Calculated properties

We ran transition-state theory with Eckart tunneling on r²SCAN-D4//ωB97X-D3(BJ) on the gas-phase reaction Al(C2H5)2(NH2) + NH3 → Al(C2H5)(NH2)2 + C2H6 (remark: the same calculation in ωB97M-V missed its lab check on rates) and found that its log10 of the rate constant in cm³ molecule⁻¹ s⁻¹ (100 °C, high-pressure limit) is -15.0, its log10 of the rate constant in cm³ molecule⁻¹ s⁻¹ (200 °C, high-pressure limit) is -14.6, its log10 of the rate constant in cm³ molecule⁻¹ s⁻¹ (300 °C, high-pressure limit) is -14.2 and its log10 of the rate constant in cm³ molecule⁻¹ s⁻¹ (400 °C, high-pressure limit) is -13.9.
When the gas-phase reaction Si(CH3)3(NHSi(CH3)3) + Si(NH2)(OSiH3)3 → Si(CH3)3(NH2) + Si(CH3)3(NHSi(OSiH3)3) (second reactant: a molecular model of an amino group on oxide; surface modeled: silicon oxynitride) is calculated with transition-state theory with Eckart tunneling on PW6B95-D3(BJ)//ωB97X-D3(BJ) (remark: not checked against measurements), the log10 of the rate constant in cm³ molecule⁻¹ s⁻¹ (100 °C, high-pressure limit) is -32.5, the log10 of the rate constant in cm³ molecule⁻¹ s⁻¹ (200 °C, high-pressure limit) is -29.9, the log10 of the rate constant in cm³ molecule⁻¹ s⁻¹ (300 °C, high-pressure limit) is -28.2 and the log10 of the rate constant in cm³ molecule⁻¹ s⁻¹ (400 °C, high-pressure limit) is -26.9.
We ran transition-state theory with Eckart tunneling on PW6B95-D3(BJ)//ωB97X-D3(BJ) on the reaction of In(CH3)3 with Si2Cl6 to form In(SiCl3)(CH3)2 and SiCl3CH3 in the gas phase (remark: not checked against measurements; a lower saddle may exist) and found that its log10 of the rate constant in cm³ molecule⁻¹ s⁻¹ (100 °C, high-pressure limit) is -27.9, its log10 of the rate constant in cm³ molecule⁻¹ s⁻¹ (200 °C, high-pressure limit) is -25.4, its log10 of the rate constant in cm³ molecule⁻¹ s⁻¹ (300 °C, high-pressure limit) is -23.8 and its log10 of the rate constant in cm³ molecule⁻¹ s⁻¹ (400 °C, high-pressure limit) is -22.6.
When the gas-phase reaction WO2Cl2 + HBr → WO2BrCl + HCl is calculated with transition-state theory with Eckart tunneling on PBE0-D3(BJ)//ωB97X-D3(BJ) (remark: the same calculation in ωB97M-V missed its lab check on rates), the log10 of the rate constant in cm³ molecule⁻¹ s⁻¹ (100 °C, high-pressure limit) is -19.6, the log10 of the rate constant in cm³ molecule⁻¹ s⁻¹ (200 °C, high-pressure limit) is -18.3, the log10 of the rate constant in cm³ molecule⁻¹ s⁻¹ (300 °C, high-pressure limit) is -17.4 and the log10 of the rate constant in cm³ molecule⁻¹ s⁻¹ (400 °C, high-pressure limit) is -16.8.
We ran transition-state theory with Eckart tunneling on ωB97M-V//ωB97X-D3(BJ) on the gas-phase ligand exchange Mo(N(CH3)2)4 + SiH2I2 → Mo(N(CH3)2)3I + SiH2IN(CH3)2 (remark: not checked against measurements; part of the path wasn't followed, so the barrier may be higher; one step's saddle wasn't found in DFT; overstated, as the saddle lies below the reactants) and found that its log10 of the rate constant in cm³ molecule⁻¹ s⁻¹ (100 °C, high-pressure limit) is -19.4, its log10 of the rate constant in cm³ molecule⁻¹ s⁻¹ (200 °C, high-pressure limit) is -19.0, its log10 of the rate constant in cm³ molecule⁻¹ s⁻¹ (300 °C, high-pressure limit) is -18.6 and its log10 of the rate constant in cm³ molecule⁻¹ s⁻¹ (400 °C, high-pressure limit) is -18.3.
We ran transition-state theory with Eckart tunneling on r²SCAN-D4//ωB97X-D3(BJ) on the gas-phase reaction IrCl(CO)3 + HI → IrI(CO)3 + HCl (remark: the same calculation in ωB97M-V missed its lab check on rates) and found that its log10 of the rate constant in cm³ molecule⁻¹ s⁻¹ (100 °C, high-pressure limit) is -14.3, its log10 of the rate constant in cm³ molecule⁻¹ s⁻¹ (200 °C, high-pressure limit) is -14.1, its log10 of the rate constant in cm³ molecule⁻¹ s⁻¹ (300 °C, high-pressure limit) is -14.0 and its log10 of the rate constant in cm³ molecule⁻¹ s⁻¹ (400 °C, high-pressure limit) is -13.8.
We ran transition-state theory with Eckart tunneling on ωB97M-V//ωB97X-D3(BJ) on the gas-phase oxidative addition CuCp + SiH2Cl2 → Cu(SiH2Cl)CpCl (remark: this method missed its lab check on rates; overstated, as the saddle lies below the reactants; may be far slower at low pressure) and found that its log10 of the rate constant in cm³ molecule⁻¹ s⁻¹ (100 °C, high-pressure limit) is -11.0, its log10 of the rate constant in cm³ molecule⁻¹ s⁻¹ (200 °C, high-pressure limit) is -11.8, its log10 of the rate constant in cm³ molecule⁻¹ s⁻¹ (300 °C, high-pressure limit) is -12.2 and its log10 of the rate constant in cm³ molecule⁻¹ s⁻¹ (400 °C, high-pressure limit) is -12.6.
We ran transition-state theory with Eckart tunneling on PW6B95-D3(BJ)//ωB97X-D3(BJ) on the gas-phase protolysis Ti(OH)2F2 + H2O → Ti(OH)3F + HF (remark: the same calculation in ωB97M-V missed its lab check on rates) and found that its log10 of the rate constant in cm³ molecule⁻¹ s⁻¹ (100 °C, high-pressure limit) is -19.9, its log10 of the rate constant in cm³ molecule⁻¹ s⁻¹ (200 °C, high-pressure limit) is -18.8, its log10 of the rate constant in cm³ molecule⁻¹ s⁻¹ (300 °C, high-pressure limit) is -18.0 and its log10 of the rate constant in cm³ molecule⁻¹ s⁻¹ (400 °C, high-pressure limit) is -17.4.
We ran transition-state theory with Eckart tunneling on r²SCAN-D4//ωB97X-D3(BJ) on the gas-phase reaction TaCl2F3 + HCl → TaCl3F2 + HF (remark: the same calculation in ωB97M-V missed its lab check on rates) and found that its log10 of the rate constant in cm³ molecule⁻¹ s⁻¹ (100 °C, high-pressure limit) is -15.5, its log10 of the rate constant in cm³ molecule⁻¹ s⁻¹ (200 °C, high-pressure limit) is -15.0, its log10 of the rate constant in cm³ molecule⁻¹ s⁻¹ (300 °C, high-pressure limit) is -14.7 and its log10 of the rate constant in cm³ molecule⁻¹ s⁻¹ (400 °C, high-pressure limit) is -14.5.
We ran transition-state theory with Eckart tunneling on PW6B95-D3(BJ)//ωB97X-D3(BJ) on the gas-phase abstraction WH2Cp2 + F → WHCp2 + HF (remark: not checked against measurements; in ωB97M-V at 300 °C it's limited by collisions, so only an upper bound; overstated, as the saddle lies below the reactants; strong spin-orbit coupling is left out) and found that its log10 of the rate constant in cm³ molecule⁻¹ s⁻¹ (100 °C, high-pressure limit) is -9.3, its log10 of the rate constant in cm³ molecule⁻¹ s⁻¹ (200 °C, high-pressure limit) is -9.2, its log10 of the rate constant in cm³ molecule⁻¹ s⁻¹ (300 °C, high-pressure limit) is -9.2 and its log10 of the rate constant in cm³ molecule⁻¹ s⁻¹ (400 °C, high-pressure limit) is -9.2.
We ran transition-state theory with Eckart tunneling on CCSD(T)//ωB97X-D3(BJ) on the homogeneous gas reaction in which TiHF3 and SiH4 swap ligands to yield TiH2F2 and SiH3F (remark: not checked against measurements; its basis overbinds saddles with such heavy atoms, so the barrier is probably too low) and found that its log10 of the rate constant in cm³ molecule⁻¹ s⁻¹ (100 °C, high-pressure limit) is -24.8, its log10 of the rate constant in cm³ molecule⁻¹ s⁻¹ (200 °C, high-pressure limit) is -22.3, its log10 of the rate constant in cm³ molecule⁻¹ s⁻¹ (300 °C, high-pressure limit) is -20.6 and its log10 of the rate constant in cm³ molecule⁻¹ s⁻¹ (400 °C, high-pressure limit) is -19.4.
When the abstraction Zn(CH3)2(g) + Cl(g) → Zn(CH2)(CH3)(g) + HCl(g) is calculated with transition-state theory with Eckart tunneling on r²SCAN-D4//ωB97X-D3(BJ) (remark: overstated, as the saddle lies below the reactants; the pair may be trapped as a complex), the log10 of the rate constant in cm³ molecule⁻¹ s⁻¹ (100 °C, high-pressure limit) is -9.4, the log10 of the rate constant in cm³ molecule⁻¹ s⁻¹ (200 °C, high-pressure limit) is -9.3, the log10 of the rate constant in cm³ molecule⁻¹ s⁻¹ (300 °C, high-pressure limit) is -9.3 and the log10 of the rate constant in cm³ molecule⁻¹ s⁻¹ (400 °C, high-pressure limit) is -9.2.
We ran transition-state theory with Eckart tunneling on CCSD(T)//ωB97X-D3(BJ) on the gas-phase reaction SiCl(CH3)(OCH3)2 + CH3OH → SiCl(OCH3)3 + CH4 (remark: the same calculation in ωB97M-V missed its lab check on rates) and found that its log10 of the rate constant in cm³ molecule⁻¹ s⁻¹ (100 °C, high-pressure limit) is -37.9, its log10 of the rate constant in cm³ molecule⁻¹ s⁻¹ (200 °C, high-pressure limit) is -33.2, its log10 of the rate constant in cm³ molecule⁻¹ s⁻¹ (300 °C, high-pressure limit) is -30.1 and its log10 of the rate constant in cm³ molecule⁻¹ s⁻¹ (400 °C, high-pressure limit) is -27.9.
We ran transition-state theory with Eckart tunneling on PW6B95-D3(BJ)//ωB97X-D3(BJ) on the gas-phase reaction Ru(dmpd)2 + Si(OH)(NH2)3 → Ru(OSi(NH2)3)(dmpd) + Hdmpd (second reactant: a molecular model of a silanol on nitride; surface modeled: silicon nitride; Hdmpd: 2,4-dimethyl-1,3-pentadiene, dmpd: 2,4-dimethylpentadienyl) (remark: not checked against measurements) and found that its log10 of the rate constant in cm³ molecule⁻¹ s⁻¹ (100 °C, high-pressure limit) is -25.2, its log10 of the rate constant in cm³ molecule⁻¹ s⁻¹ (200 °C, high-pressure limit) is -23.3, its log10 of the rate constant in cm³ molecule⁻¹ s⁻¹ (300 °C, high-pressure limit) is -22.1 and its log10 of the rate constant in cm³ molecule⁻¹ s⁻¹ (400 °C, high-pressure limit) is -21.2.
When the gas-phase oxidative addition WCp2 + SiH2Cl2 → W(SiH2Cl)Cp2Cl is calculated with transition-state theory with Eckart tunneling on PW6B95-D3(BJ)//ωB97X-D3(BJ) (remark: the same calculation in ωB97M-V missed its lab check on rates; needs a change of spin, so may be far slower; overstated, as the saddle lies below the reactants; may be far slower at low pressure; strong spin-orbit coupling is left out), the log10 of the rate constant in cm³ molecule⁻¹ s⁻¹ (100 °C, triplet path, high-pressure limit) is -14.1, the log10 of the rate constant in cm³ molecule⁻¹ s⁻¹ (200 °C, triplet path, high-pressure limit) is -14.3, the log10 of the rate constant in cm³ molecule⁻¹ s⁻¹ (300 °C, triplet path, high-pressure limit) is -14.4 and the log10 of the rate constant in cm³ molecule⁻¹ s⁻¹ (400 °C, triplet path, high-pressure limit) is -14.4.
We ran transition-state theory with Eckart tunneling on ωB97M-V//ωB97X-D3(BJ) on the gas-phase protolysis Rh(EtCp)(cod) + HCl → Rh(cod)Cl + EtCpH (EtCpH: 1-ethylcyclopentadiene, cod: 1,5-cyclooctadiene) (remark: this method missed its lab check on rates) and found that its log10 of the rate constant in cm³ molecule⁻¹ s⁻¹ (100 °C, high-pressure limit) is -24.1, its log10 of the rate constant in cm³ molecule⁻¹ s⁻¹ (200 °C, high-pressure limit) is -21.8, its log10 of the rate constant in cm³ molecule⁻¹ s⁻¹ (300 °C, high-pressure limit) is -20.4 and its log10 of the rate constant in cm³ molecule⁻¹ s⁻¹ (400 °C, high-pressure limit) is -19.3.
We ran transition-state theory with Eckart tunneling on r²SCAN-D4//ωB97X-D3(BJ) on the homogeneous gas reaction in which TaF5 and SiCl(CH3)3 swap ligands to yield TaClF4 and SiF(CH3)3 (remark: not checked against measurements) and found that its log10 of the rate constant in cm³ molecule⁻¹ s⁻¹ (100 °C, high-pressure limit) is -19.4, its log10 of the rate constant in cm³ molecule⁻¹ s⁻¹ (200 °C, high-pressure limit) is -18.4, its log10 of the rate constant in cm³ molecule⁻¹ s⁻¹ (300 °C, high-pressure limit) is -17.8 and its log10 of the rate constant in cm³ molecule⁻¹ s⁻¹ (400 °C, high-pressure limit) is -17.3.
We ran transition-state theory with Eckart tunneling on r²SCAN-D4//ωB97X-D3(BJ) on the gas-phase abstraction Rh(EtCp)(chd) + OH → Rh(cyclo[C(CH2CH2)CHCHCHCH])(chd) + H2O (chd: 1,3-cyclohexadiene) (remark: not checked against measurements; overstated, as the saddle lies below the reactants) and found that its log10 of the rate constant in cm³ molecule⁻¹ s⁻¹ (100 °C, high-pressure limit) is -9.4, its log10 of the rate constant in cm³ molecule⁻¹ s⁻¹ (200 °C, high-pressure limit) is -10.0, its log10 of the rate constant in cm³ molecule⁻¹ s⁻¹ (300 °C, high-pressure limit) is -10.5 and its log10 of the rate constant in cm³ molecule⁻¹ s⁻¹ (400 °C, high-pressure limit) is -10.9.
We ran transition-state theory with Eckart tunneling on r²SCAN-D4//ωB97X-D3(BJ) on the reaction of RuCl4 with SiHCl3 to form Ru(SiCl3)Cl3 and HCl in the gas phase (remark: not checked against measurements; a ground state's spin is unsure) and found that its log10 of the rate constant in cm³ molecule⁻¹ s⁻¹ (100 °C, high-pressure limit) is -26.2, its log10 of the rate constant in cm³ molecule⁻¹ s⁻¹ (200 °C, high-pressure limit) is -23.7, its log10 of the rate constant in cm³ molecule⁻¹ s⁻¹ (300 °C, high-pressure limit) is -22.1 and its log10 of the rate constant in cm³ molecule⁻¹ s⁻¹ (400 °C, high-pressure limit) is -20.9.
When the gas-phase abstraction Hf(N(CH3)2)3Cp + H → Hf(CH3NCH2)(N(CH3)2)2Cp + H2 is calculated with transition-state theory with Eckart tunneling on r²SCAN-D4//ωB97X-D3(BJ) (remark: not checked against measurements), the log10 of the rate constant in cm³ molecule⁻¹ s⁻¹ (100 °C, high-pressure limit) is -8.8, the log10 of the rate constant in cm³ molecule⁻¹ s⁻¹ (200 °C, high-pressure limit) is -8.9, the log10 of the rate constant in cm³ molecule⁻¹ s⁻¹ (300 °C, high-pressure limit) is -9.1 and the log10 of the rate constant in cm³ molecule⁻¹ s⁻¹ (400 °C, high-pressure limit) is -9.3.
When the gas-phase protolysis Ru(Me-amd)2(CO)2 + HCOOH → Ru(Me-amd)(HCOO)(CO)2 + HMe-amd (HMe-amd: N,N'-dimethylacetamidine, Me-amd: N,N'-dimethylacetamidinate) is calculated with transition-state theory with Eckart tunneling on PW6B95-D3(BJ)//ωB97X-D3(BJ) (remark: the same calculation in ωB97M-V missed its lab check on rates), the log10 of the rate constant in cm³ molecule⁻¹ s⁻¹ (100 °C, high-pressure limit) is -18.3, the log10 of the rate constant in cm³ molecule⁻¹ s⁻¹ (200 °C, high-pressure limit) is -17.7, the log10 of the rate constant in cm³ molecule⁻¹ s⁻¹ (300 °C, high-pressure limit) is -17.2 and the log10 of the rate constant in cm³ molecule⁻¹ s⁻¹ (400 °C, high-pressure limit) is -16.8.
When the gas-phase reaction Ta(CH3O)5 + HI → Ta(CH3O)4I + CH3OH is calculated with transition-state theory with Eckart tunneling on PBE0-D3(BJ)//ωB97X-D3(BJ) (remark: the same calculation in ωB97M-V missed its lab check on rates; a lower saddle may exist; overstated, as the saddle lies below the reactants), the log10 of the rate constant in cm³ molecule⁻¹ s⁻¹ (100 °C, high-pressure limit) is -11.2, the log10 of the rate constant in cm³ molecule⁻¹ s⁻¹ (200 °C, high-pressure limit) is -11.8, the log10 of the rate constant in cm³ molecule⁻¹ s⁻¹ (300 °C, high-pressure limit) is -12.2 and the log10 of the rate constant in cm³ molecule⁻¹ s⁻¹ (400 °C, high-pressure limit) is -12.5.
We ran transition-state theory with Eckart tunneling on ωB97M-V//ωB97X-D3(BJ) on gas-phase abstraction from VOCl3 by CH3 to form VOCl2 and CH3Cl (remark: not checked against measurements) and found that its log10 of the rate constant in cm³ molecule⁻¹ s⁻¹ (100 °C, high-pressure limit) is -14.7, its log10 of the rate constant in cm³ molecule⁻¹ s⁻¹ (200 °C, high-pressure limit) is -14.1, its log10 of the rate constant in cm³ molecule⁻¹ s⁻¹ (300 °C, high-pressure limit) is -13.8 and its log10 of the rate constant in cm³ molecule⁻¹ s⁻¹ (400 °C, high-pressure limit) is -13.5.
When the gas-phase abstraction Pt(CH3)3Cp + CH3 → Pt(CH2)(CH3)2Cp + CH4 is calculated with transition-state theory with Eckart tunneling on r²SCAN-D4//ωB97X-D3(BJ) (remark: not checked against measurements), the log10 of the rate constant in cm³ molecule⁻¹ s⁻¹ (100 °C, high-pressure limit) is -17.1, the log10 of the rate constant in cm³ molecule⁻¹ s⁻¹ (200 °C, high-pressure limit) is -16.4, the log10 of the rate constant in cm³ molecule⁻¹ s⁻¹ (300 °C, high-pressure limit) is -15.9 and the log10 of the rate constant in cm³ molecule⁻¹ s⁻¹ (400 °C, high-pressure limit) is -15.5.